## CHCHCHCHC* → CHCHCH* + CHC* on Al/Ni-terminated NiAl(110)
RPBE//rev-vdW-DF2 results
remark: not checked against measurements
reaction energy (each species adsorbed separately): 0.95 eV